Computed values

InAgCa2Se4 (I-42m, #121); DFT-PBEsol; G_VRH 4.34 GPa; E_Hill 12.58 GPa; C11 45.07 GPa; C12 41.48 GPa; C13 38.57 GPa; C33 48.69 GPa
GaCo2Y2 (P4/mbm, #127); PET-OMat-S (machine-learned potential); G_VRH 39.29 GPa; E_Hill 102.4 GPa; C11 135.9 GPa; C12 50.39 GPa; C13 69.51 GPa; C33 132.7 GPa
BaLi2As2 (I4/mmm, #139); DFT (r2SCAN); G_VRH 36.11 GPa; E_Hill 83.80 GPa; ν_H 0.160; speed of sound (longitudinal, polycrystalline) 4.460 km/s; transverse wave speed c_T in a polycrystalline solid 2.837 km/s; Debye temperature from elastic wave velocities 330.0 K
Al2GaNi4Y (R-3m, #166); SevenNet-l3i5 (machine-learned potential); G_VRH 37.18 GPa; E_Hill 101.6 GPa; C11 207.1 GPa; C12 123.2 GPa; C13 96.37 GPa; C33 138.9 GPa
Ni5Mn2Cr (I4/mmm, #139); PET-OMat-S (machine-learned potential); G_VRH 87.10 GPa; E_Hill 224.5 GPa; C11 325.1 GPa; C12 63.99 GPa; C13 139.7 GPa; C33 259.9 GPa
Sc2AgGa2 (C2/m); MACE-MPA-0 (machine-learned potential); G_VRH 35.05 GPa; E_Hill 91.06 GPa; ν_H 0.299; speed of sound (longitudinal, polycrystalline) 4.625 km/s; transverse wave speed c_T in a polycrystalline solid 2.477 km/s; Debye temperature from elastic wave velocities 305.4 K
Al2Ga2ZnMgO8 (Imm2, #44); MACE-MPA-0 (machine-learned potential); G_VRH 83.30 GPa; E_Hill 215.6 GPa; Γ-point frequency of the computational cell's topmost phonon branch 685.9 cm-1; ν_H 0.294; speed of sound (longitudinal, polycrystalline) 7.753 km/s; transverse wave speed c_T in a polycrystalline solid 4.186 km/s
Ga7AlRh8 (R3, #146); PET-OMAD-S+D3(BJ) (machine-learned potential); G_VRH 65.33 GPa; E_Hill 176.6 GPa; Γ-point frequency of the computational cell's topmost phonon branch 366.7 cm-1; E_mix (ref. RhAl and RhGa, both P213) -0.492 meV/atom; ν_H 0.351; speed of sound (longitudinal, polycrystalline) 5.233 km/s
SnAg2CaS4 (I-42m, #121); MACE-MPA-0+D3(BJ) (machine-learned potential) (remark: doubtful: it relaxed to a cell whose proportions differ from the given one's by over 8%); G_VRH 7.53 GPa; E_Hill 21.30 GPa; C11 74.17 GPa; C12 60.75 GPa; C13 45.14 GPa; C33 35.57 GPa
Cu2PdPt8 (C2/m, #12); EAM (force field); G_VRH 70.17 GPa; E_Hill 193.5 GPa; ν_H 0.379; speed of sound (longitudinal, polycrystalline) 4.346 km/s; transverse wave speed c_T in a polycrystalline solid 1.919 km/s; Debye temperature from elastic wave velocities 266.2 K
Cu2Na2Rb2SbP (Pm, #6); MACE-MPA-0 (machine-learned potential) (remark: doubtful); G_VRH 10.65 GPa; E_Hill 28.09 GPa; Γ-point frequency of the computational cell's topmost phonon branch 332.9 cm-1; ν_H 0.318; speed of sound (longitudinal, polycrystalline) 3.233 km/s; transverse wave speed c_T in a polycrystalline solid 1.669 km/s
TiSr6O8 (Fm-3m, #225); rigid-ion Morse (force field); G_VRH 43.81 GPa; E_Hill 109.9 GPa; C11 147.6 GPa; C12 37.89 GPa; C44 37.66 GPa; ν_H 0.254
Cd2Hg2STe3 (R3m); DFT-PBEsol; G_VRH 13.61 GPa; E_Hill 36.99 GPa; C11 65.32 GPa; C12 33.89 GPa; C13 30.79 GPa; C33 73.07 GPa
IrIn2O6 (Pnnm); MACE-MPA-0 (machine-learned potential); G_VRH 30.24 GPa; E_Hill 80.81 GPa; ν_H 0.336; speed of sound (longitudinal, polycrystalline) 4.200 km/s; transverse wave speed c_T in a polycrystalline solid 2.087 km/s; Debye temperature from elastic wave velocities 291.0 K
InSnI3 (C2/m); PET-OMAD-S+D3(BJ) (machine-learned potential) (remark: doubtful: it relaxed to a cell whose proportions differ from the given one's by over 8%); G_VRH 8.38 GPa; E_Hill 22.04 GPa; ν_H 0.315; speed of sound (longitudinal, polycrystalline) 2.313 km/s; transverse wave speed c_T in a polycrystalline solid 1.202 km/s; Debye temperature from elastic wave velocities 122.2 K
Hf2SiGe (P4/mmm, #123); PET-OMAD-S (machine-learned potential); G_VRH 53.45 GPa; E_Hill 140.0 GPa; E_mix (ref. HfSi and HfGe, both Fm-3m) 3.937 meV/atom; ν_H 0.309; speed of sound (longitudinal, polycrystalline) 4.393 km/s; transverse wave speed c_T in a polycrystalline solid 2.307 km/s
IrMn3Hf4 (Pmmm, #47); SevenNet-0 (machine-learned potential); G_VRH 32.60 GPa; E_Hill 92.01 GPa; ν_H 0.411; speed of sound (longitudinal, polycrystalline) 3.946 km/s; transverse wave speed c_T in a polycrystalline solid 1.532 km/s; Debye temperature from elastic wave velocities 205.2 K
Rh2MoTi3 (P-3m1, #164); PET-OMat-S (machine-learned potential); G_VRH 80.48 GPa; E_Hill 210.9 GPa; C11 287.0 GPa; C12 129.8 GPa; C13 139.2 GPa; C33 277.7 GPa
K2TeIBr3 (Fmm2); PET-MAD-S 1.6 (machine-learned potential); G_VRH 5.47 GPa; E_Hill 14.13 GPa; Γ-point frequency of the computational cell's topmost phonon branch 158.0 cm-1; E_mix (ref. K2TeI4 and K2TeBr4, both I4/mmm) 4.019 meV/atom; ν_H 0.292; speed of sound (longitudinal, polycrystalline) 2.285 km/s
Sn2Au4Sr3Ba (C2, #5); PET-MAD-S 1.6 (machine-learned potential); G_VRH 18.49 GPa; E_Hill 49.19 GPa; Γ-point frequency of the computational cell's topmost phonon branch 131.3 cm-1; E_mix (ref. Ba2Au2Sn and Sr2Au2Sn, both Immm) 8.637 meV/atom; ν_H 0.330; speed of sound (longitudinal, polycrystalline) 2.946 km/s
Al2CuNi3Hf2 (P3m1, #156); PET-OMat-S (machine-learned potential); G_VRH 64.56 GPa; E_Hill 168.7 GPa; C11 237.4 GPa; C12 107.2 GPa; C13 94.09 GPa; C33 242.1 GPa
Ti2Nb4TaC7 (R-3m, #166); MACE-MPA-0 (machine-learned potential); G_VRH 189.7 GPa; E_Hill 473.5 GPa; C11 554.5 GPa; C12 177.3 GPa; C13 208.4 GPa; C33 524.7 GPa
Ni4Co (R-3m, #166); SevenNet-0 (machine-learned potential); G_VRH 71.14 GPa; E_Hill 190.9 GPa; C11 320.2 GPa; C12 159.4 GPa; C13 128.1 GPa; C33 335.8 GPa
Co2IrSc4 (R-3m, #166); PET-OMat-S (machine-learned potential); G_VRH 36.95 GPa; E_Hill 98.63 GPa; C11 151.9 GPa; C12 75.46 GPa; C13 78.90 GPa; C33 127.3 GPa
AlIr3YB (P6_3/mmc, #194); PET-OMat-S (machine-learned potential); G_VRH 94.79 GPa; E_Hill 245.3 GPa; Γ-point frequency of the computational cell's topmost phonon branch 553.0 cm-1; ν_H 0.294; speed of sound (longitudinal, polycrystalline) 5.087 km/s; transverse wave speed c_T in a polycrystalline solid 2.748 km/s
GaAuCa (Imm2, #44); PET-OMat-S (machine-learned potential); G_VRH 24.05 GPa; E_Hill 63.49 GPa; ν_H 0.320; speed of sound (longitudinal, polycrystalline) 3.433 km/s; transverse wave speed c_T in a polycrystalline solid 1.767 km/s; Debye temperature from elastic wave velocities 210.1 K
Al4PtPd11 (Amm2, #38); EAM (force field) (remark: doubtful); G_VRH 46.29 GPa; E_Hill 125.7 GPa; Γ-point frequency of the computational cell's topmost phonon branch 295.7 cm-1; E_mix (ref. Pt3Al and Pd3Al, both P4/mbm) 9.508 meV/atom; ν_H 0.358; speed of sound (longitudinal, polycrystalline) 4.544 km/s
TiVO4 (C2/m); PET-OMat-S (machine-learned potential); G_VRH 56.71 GPa; E_Hill 152.2 GPa; ν_H 0.342; speed of sound (longitudinal, polycrystalline) 7.994 km/s; transverse wave speed c_T in a polycrystalline solid 3.914 km/s; Debye temperature from elastic wave velocities 569.0 K
AgS2TaO7 (Cmcm); MACE-MPA-0+D3(BJ) (machine-learned potential); G_VRH 24.85 GPa; E_Hill 61.37 GPa; Γ-point frequency of the computational cell's topmost phonon branch 950.8 cm-1; ν_H 0.235
wurtz-stannite ZnAg2SiS4; PET-OMat-S (machine-learned potential); G_VRH 20.64 GPa; E_Hill 55.48 GPa; ν_H 0.344; speed of sound (longitudinal, polycrystalline) 4.514 km/s; transverse wave speed c_T in a polycrystalline solid 2.200 km/s; Debye temperature from elastic wave velocities 265.5 K
PtCo3Nb4Ge4 (Pm, #6); SevenNet-l3i5 (machine-learned potential); G_VRH 65.30 GPa; E_Hill 176.2 GPa; Γ-point frequency of the computational cell's topmost phonon branch 294.0 cm-1; E_mix (ref. NbCoGe and NbPtGe, both Pnma) 4.533 meV/atom; ν_H 0.349; speed of sound (longitudinal, polycrystalline) 5.398 km/s
Pb4SSe3 (C2/m, #12); PET-MAD-S 1.6 (machine-learned potential); G_VRH 23.18 GPa; E_Hill 60.17 GPa; ν_H 0.298; speed of sound (longitudinal, polycrystalline) 3.192 km/s; transverse wave speed c_T in a polycrystalline solid 1.713 km/s; Debye temperature from elastic wave velocities 185.7 K